DFT results

## Mg3ZnO4 (Pm-3m)
PW91 results
enthalpy of mixing ΔH_mix from the Fm-3m end members MgO and ZnO: -5.457 meV atom⁻¹